Simulation summary

Q: What does ωB97M-V//r2SCAN+rVV10 give for the reaction Si-H* + Hf(MeCp)2Me2 → Si-Hf(MeCp)2Me* + CH4 (Hf(MeCp)2Me2 = dimethylbis(methylcyclopentadienyl)hafnium) on Si(100)-(2×1):H with one H per dimer atom (A = 1.18 nm² per cell) (remark: r2SCAN+rVV10 missed its lab check on barriers; crowded by its periodic images)?
A: The activation energy from the adsorbed state is 1.24 eV.

Q: What does r²SCAN give for layered hexagonal (held flat) AlN with Sc on 8.33% of the cation sites (stress-free, one quasi-random Al44Sc4N48 cell)?
A: The unit-cell parameter a is 3.329 Å and the c is 4.174 Å.

Q: What does HSE06 give for Ge on Zr's site in monoclinic ZrO2 (P21/c) (net spin 1 μB at charge +1 and 0 μB at charge 0) (remark: such barriers missed their lab check, and real ones can be far lower)?
A: The classical thermal barrier for electron capture from the 1D configuration-coordinate model, starting charge state +1 is 2.30 eV.

Task: estimate the rev-vdW-DF2 on r2SCAN+rVV10 geometries result for single Au atom on free-standing monolayer 1H-WSe2 with one Se of the top layer substituted by O (remark: the same calculation in r2SCAN+rVV10 missed its lab check).
Answer: E_sheet + E_free atom − E_sheet+atom at the most stable site 0.82 eV, energy of the transition state for crossing the sheet, with the free atom as zero 3.45 eV, relative energy of the deepest site (zero: adatom on pristine sheet) 0.04 eV and energy relative to an adatom on the pristine sheet at the transition state for passing through 4.31 eV

Q: What does PBE0-D3(BJ)//ωB97X-D3(BJ) give for the gas-phase dissociative electron attachment e⁻ + TiCl3(OiPr) → TiCl3 + OiPr⁻ (remark: not checked against measurements)?
A: The thermochemical threshold at 0 K is 2.39 eV.

Task: estimate the RPBE//r2SCAN+rVV10 result for the etch step *Ta + *OH + HF(g) → *Ta-F + H2O(g) (HF turning OH into H2O) on a-Ta2O5 with 4.7 surface OH sites per nm² (at a site with one Ta that starts bonded to O at 1.88, O at 1.93, O at 1.98, O at 2.01, O at 2.02 and O at 2.14 Å, 1.27 nm² cell) (remark: not checked against measurements; a better way to the gas may need less; one patch of a glass that a learned potential made; the surface is metastable, as it has a lower form).
Answer: energy required to desorb the volatile reaction product 0.56 eV

Task: estimate the HSE06 result for a substitutional aluminum impurity at the hafnium site (AlHf) in monoclinic hafnium oxide (charge 0, spin 1/2, about C1 symmetry, nucleus: O with 3 Hf at 2.03 to 2.16 Å, 2.94 Å from the atom with the most spin) (remark: a lower, rearranged state exists).
Answer: p-projected spin magnetization within the atom's PAW sphere 0.020 electrons

Q: What does ωB97M(2)//PBE0-D3(BJ) give for the gas-phase reaction Ge(OiPr)2 → GeH(OiPr) + Me2CO (remark: not checked against measurements)?
A: The reaction enthalpy ΔH_r at T = 298 K is 160.4 kJ mol⁻¹.

Task: estimate the LDA result for antipolar orthorhombic (Pbca) Hf0.5Zr0.5O2 with Y on 12.5% of the cation sites, Ge on 6.25% of the cation sites and compensating vacancies on 3.12% of the O sites (stress-free, one quasi-random Hf13Zr13Y4Ge2O62 cell) (remark: not checked against measurements).
Answer: smallest pseudocubic lattice constant 4.999 Å, intermediate edge length of the pseudocubic cell 5.056 Å and longest edge of the pseudocubic cell 5.191 Å

Task: estimate the r²SCAN result for barium titanate (BaTiO3) (P4mm, no. 99) (tetragonal perovskite structure, in tension along [110], other stresses relaxed) (remark: in r2SCAN the structure is unstable, or nearly so, even before it's strained).
Answer: volume change at 15% tensile strain 7.5 %, volume change at 17.5% tensile strain 9.4 %, volume change at 20% tensile strain 11.2 %, volume change at 22.5% tensile strain 13.3 %, volume change at 25% tensile strain 15.3 % and volume change at 27.5% tensile strain 17.6 %

Task: estimate the optB88-vdW//r2SCAN+rVV10 result for the reaction HfCp(NMe2)3 → Hf(C5H5)(NMe2)2* + NMe2* (HfCp(NMe2)3 = (cyclopentadienyl)tris(dimethylamido)hafnium) on clean (0001) surface of ruthenium (A = 1.01 nm² per cell) (remark: not checked against measurements).
Answer: reaction energy from the separated reactants to the adsorbed products -2.05 eV

Task: estimate the rev-vdW-DF2 result for the reaction Ir(cod)(Cp)* + O* → Ir(Cp)* + cyclo[CH(O)CH2CH2CHCHCH2CH2CH]* on Ir(211) (cod: 1,5-cyclooctadiene) (remark: this method puts whole depositions too far uphill).
Answer: ΔE_r (each adsorbed species calculated separately) -2.62 eV